Computed values

| Compound | Symmetry | Case | Method | Remark | Result |
|---|---|---|---|---|---|
| AlRu | No. 221 | Ru-site Au, chemical potentials bounded by the elemental phases or spontaneous vacancy formation, competing compounds not considered | optB86b-vdW on r2SCAN geometries | not checked against measurements | solution energy of Au under Ru-rich conditions, relative to bulk Au -0.22 eV; solution energy of Au under Al-rich conditions, relative to bulk Au -1.48 eV |
| clean (111) surface of copper | - | RuO4 adsorbed on a full inhibitor layer of pivalic acid (bound by tBuCOOH → C5H9O2* + ½ H2; 3.4 per nm²), in-plane cell area 1.48 nm², pressure of the gas 10 Pa | transition-state theory on optB88-vdW//r2SCAN+rVV10 | not checked against measurements; the inhibitors move aside, over an unknown barrier; with estimated vibrations | log10 of the fractional coverage of physisorbed or chemisorbed intact molecules in equilibrium with the gas at 250 °C, not counting reactions 0.0 |
| an isolated pair of neutral P and Kr atoms | - | lowest electronic state found, the interaction energy over the bare nuclei's repulsion | scalar-relativistic r2SCAN | not checked against measurements | interatomic screening function at 0.5 Å separation 0.0711; interatomic screening function at 0.6 Å separation 0.0479; interatomic screening function at 0.7 Å separation 0.0338; interatomic screening function at 0.8 Å separation 0.0251; interatomic screening function at 0.9 Å separation 0.0191; interatomic screening function at 1 Å separation 0.0146 |
| interstitial O in non-crystalline In-Zn oxide of metal ratio In:Zn = 1:2 | - | at a site where it rests at charge 0 as a peroxide ion, with O bonded to Zn at 2.04 Å, Zn at 2.05 Å, Zn at 2.11 Å, and O bonded to Zn at 2.01 Å, Zn at 2.02 Å, Fermi level at the conduction band minimum, against ½O2 | r2SCAN | a learned potential made the glass; not checked against measurements, and a related check on crystals missed; one site in one model; in a larger cell the conduction band may take its electrons | formation energy in charge state -2 0.01 eV |
| thermal RhSi ALD (first pulse: RhH(PF3)4, second pulse: Si2H6, substrate: Si-terminated RhSi(011), prototype: MnP, axes: b < a < c) | - | doses: 10 Pa for 2 s then 100 Pa for 10 s, with 5 s purges | a mean-field microkinetic model on rev-vdW-DF2 (worse than guessing on published processes) | this model missed its lab check; growth from the precursor alone may be false; no growth of RhSi, with solid SiP favoured; that may be false, as this functional puts deposition too far uphill; not yet steady | net per-cycle Rh growth at 200 °C 0.026 atoms/nm²; net per-cycle Si growth at 200 °C 0.035 atoms/nm²; net per-cycle Rh growth at 300 °C 0.075 atoms/nm²; net per-cycle Si growth at 300 °C 0.10 atoms/nm² |
| W substituting for one Ni atom at a depth of 0.1 Å in Ni/Si-terminated NiSi(010) | - | c > a > b cell setting | r2SCAN+rVV10 on rescaled rev-vdW-DF2 geometries | the same calculation in rev-vdW-DF2 missed its lab check on pure metals | formation energy of substitutional W on the Ni site, referenced to solid W and ferromagnetic solid Ni 2.08 eV; energy change on moving the impurity to this site from an equivalent site 5.0 Å below the surface -0.25 eV |
| the aqueous oxidation of the Si-Si bond of SiH(SiH3)2-SiH3 (a cluster model of silicon) by HO2⁻ | - | 3 further explicit waters, etchant at 1 mol/L, multistep oxidation | r2SCAN-D4/SMD//B3LYP-D4 | this method missed its lab check | ΔG(separated reactants → reactant complex) at 25 °C 24.1 kJ mol⁻¹; activation free energy from the separated reactants to the first transition state (Si–O bond formation) at 25 °C 30.6 kJ mol⁻¹; intermediate Gibbs free energy w.r.t. reactants at infinite separation (unbroken bond, 25 °C) 13.1 kJ mol⁻¹; Gibbs free energy of TS2 (Si–O formation, Si–Si and O–O cleavage, H transfer) relative to the separated reactants at 25 °C 16.7 kJ mol⁻¹; Gibbs free energy of the product complex relative to the separated reactants at 25 °C -473.6 kJ mol⁻¹ |
| amorphous multicomponent oxide with In, Ga and Zn cations in a mole ratio of 2:2:1 | - | Ga atom (neighbours O at 1.82, 1.83, 1.85 and 1.96 Å; nearest metal Zn at 2.89 Å; 2.39 Å from the defect) at interstitial H (charge +1; as a hydroxyl; nearest metals Ga at 2.4 Å, Ga at 2.4 Å, In at 2.9 Å, In at 3.1 Å and Ga at 3.1 Å) | LAK ΔSCF on r2SCAN geometries | not checked against measurements; a learned potential made the glass; without the cell's charged background, about 0.2 eV higher per unit of positive charge | Ga 2p XPS binding energy shift vs. the mean over Ga atoms in the defect-free film 0.09 eV |
| Cu4KSb2 | No. 166 | r2SCAN-relaxed structure | HSE06 + Boltzmann transport with a constant mean free path | not checked against measurements | orbital magnetoresistance with the field perpendicular to the current (three-axis average, field × mean free path = 100 T nm) 1.2 %; orbital magnetoresistance with the field perpendicular to the current (three-axis average, field × mean free path = 1000 T nm) 45 %; longitudinal Lorentz-force magnetoresistance Δρ/ρ_0 (three-axis mean, B × mean free path = 100 T nm) 1.1 %; longitudinal Lorentz-force magnetoresistance Δρ/ρ_0 (three-axis mean, B × mean free path = 1000 T nm) 15 % |
| gas-phase ion-pair dissociation e⁻ + C3F6 → CF3CCF2⁺ (rearranged) + F⁻ + e⁻ | - | parent molecule: hexafluoropropene | CCSD(T)//ωB97X-D3(BJ) | not checked against measurements | thermochemical threshold E_th(0 K) 9.62 eV |
| a-MoO3 with 4.1 OH/nm² (Mo native oxide model) | - | reaction O-H* + HfCl4 → O-HfCl3* + HCl at a full inhibitor layer of butanethiol (bound by BuSH + OH* → C4H9S* + H2O; 4.1 per nm²), less one molecule per cell,, cell footprint 1.46 nm² | HSE06-D3(BJ)//r2SCAN+rVV10 | not checked against measurements; from a constrained structure, not a true saddle; one patch of a glass that a learned potential made; the products lie above the transition state | ΔE‡ relative to the separated reactants -0.71 eV; E_TS(inhibited) − E_TS(uninhibited), each at its best site -0.20 eV |
| reaction Mo(PhMe)2* → Mo(cyclo[C(CH2)CHCHCHCHCH])(PhMe)* + H* on Mo(110) | - | - | optB88-vdW//rev-vdW-DF2 | this method puts whole depositions too far uphill | ΔE_r (each adsorbed species calculated separately) -3.22 eV |